At the DFT (PBEsol) level, Zr₃IrCuNiAl₃ (space group P6̄, No. 174) shows a lowest zone-centre optic mode frequency (negative when imaginary) of 133.4 cm⁻¹, a ρab (phonon-limited, 300 K) of 397.6 μΩ·cm, a c-axis electron-phonon resistivity at 300 K of 18.55 μΩ·cm, a λe-ph of 0.316 and a mean free path of electrons at 300 K of 6.690 nm. At the PET-OMat-S (machine-learned potential) level, Sc2RuNi (space group P4/mmm) shows an average volume per atom of 16.2 A^3/atom. According to DFT (PBEsol), Hg₂Tl₄ClF₃ (space group C222, No. 21) (remark: doubtful: the cell and its end members may not have kept one structure) has a ΔH_mix relative to HgTl₂F₂ (I4/mmm) and HgTl₂Cl₂ (I4/mmm) of 32.42 meV per atom. At the PBEsol+U level, ordered Zn₀.₅Cd₀.₅O (space group P4/mmm, No. 123) (uniaxial strain ε = +2.4% along [001]) (remark: without LO-TO splitting) shows a highest phonon wavenumber at q = 0 (without LO–TO splitting) of 463 cm⁻¹. According to WC, CrB₂ (space group P6₃/mmc, No. 194) has a D(E) averaged from about 0.4 eV below to about 0.4 eV above EF of 0.383 states/eV per atom. According to r²SCAN+D3(BJ), 1T-PtS₂ (pressurized to 1.5 GPa) has a volume change of -4.676 %. At the r2SCAN meta-GGA level, Ag₂CO₃ (space group P2₁/m, No. 11) ((010) biaxial strain, ε = +0.75%) shows a longest O–neighbour distance in the first coordination sphere of 1.297 Å and an εzz (z normal to the (010) plane) of -0.638 %. At the DFT (PBEsol) level, HfCuSi2 (space group P4/nmm) (-1.2% biaxial strain in the (001) plane) (remark: without LO-TO splitting) shows a highest phonon wavenumber at q = 0 (without LO–TO splitting) of 371 cm⁻¹.